First-principles data

The complex formed by a N interstitial defect and a Si-site vacancy (N_i–V_Si) in Si2Zr (Cmcm) (vacancy on the 4c Si site whose nearest neighbor is Si at 2.39 Å, in a hole beside the vacant site) was studied in PBEsol + defect scattering theory (remark: not checked against measurements), where its Δρ_0,avg/c in the dilute limit equals 59.7 μΩ cm per at.%.
The complex formed by a N interstitial defect and a Si-site vacancy (N_i–V_Si) in Pt2Si (I4/mmm) (in a hole beside the vacant site) was studied in r2SCAN + defect scattering theory (remark: not checked against measurements), where its Δρ_0,avg/c in the dilute limit equals 25.2 μΩ cm per at.%, its a-axis residual resistivity per atomic percent in the dilute limit equals 31.8 μΩ cm per at.% and its c-axis residual resistivity per atomic percent in the dilute limit equals 12.1 μΩ cm per at.%.
Within r2SCAN + defect scattering theory, the complex formed by an O interstitial defect and an Al-site vacancy (O_i–V_Al) in Al3Ni (Pnma) (4c-site Al vacancy) (remark: not checked against measurements) is found to have a Δρ_0,avg/c in the dilute limit of 46.8 μΩ cm per at.%, an a-axis residual resistivity per atomic percent in the dilute limit of 50.8 μΩ cm per at.%, a residual resistivity increase per at.% of defects along [010], dilute limit of 35.9 μΩ cm per at.% and a c-axis residual resistivity per atomic percent in the dilute limit of 53.7 μΩ cm per at.%.
Within PBEsol + defect scattering theory, the complex formed by a C interstitial defect and a Rh-site vacancy (C_i–V_Rh) in Rh2Si (Pnma) (vacant Rh 4c position whose closest neighbor is Si, 2.47 Å away) (remark: not checked against measurements) is found to have a Δρ_0,avg/c in the dilute limit of 56.9 μΩ cm per at.%.